Computed values

Within r²SCAN, TiW₃N₄ (Pm3̄m) is found to have a colour CIELAB (L*) of 97, a colour CIELAB (a*) of -1, a colour CIELAB (b*) of 4 and a colour CIELAB (C*) of 4.

Sc₂V₄Al₃C₃ (C2/c) was studied in r²SCAN, where its site moments (Sc) equals 0.03 μB.

W4Ir5Zn (P4/mmm) was studied in r²SCAN, where its elastic constant (C11) equals 653 GPa, its elastic constant (C12) equals 110 GPa, its elastic constant (C13) equals 219 GPa, its elastic constant (C33) equals 478 GPa, its elastic constant (C44) equals 205 GPa and its elastic constant (C66) equals 111 GPa.

FeNbO₄ (C2/m) was studied in r2SCAN+U, where its nearest neighbours (Nb–O) equals 1.80 Å and its nearest neighbours (Fe–O) equals 1.93 Å.